Calculated properties

DFT (r2SCAN) run on Rb5Cd2Tl11 (Amm2), axes a < c < b finished: lattice constant a = 5.671 Å, b-axis length = 17.799 Å, unit-cell edge length c = 13.101 Å
hybrid DFT (HSE06) run on wurtzite GaN with In on 25% of the cation sites, stress-free, one quasi-random Ga36In12N48 cell (remark: not checked against measurements) finished: a = 3.272 Å, unit-cell edge c = 5.304 Å
DFT (r2SCAN) run on Lu-substituted wurtzite GaN (33.3% cation-site substitution), (0001) film, +1% biaxial strain, one Ga32Lu16N48 SQS (remark: not checked against measurements) finished: a = 3.399 Å, unit-cell edge c = 5.224 Å
DFT (r2SCAN) run on wurtzite AlN doped with O (6.25% of anion sites), charge-compensated by cation vacancies (2.08% of cation sites), film orientation: (0001), biaxial strain: -3%, cell: Al47N45O3 (remark: not checked against measurements) finished: a = 3.014 Å, unit-cell edge c = 5.047 Å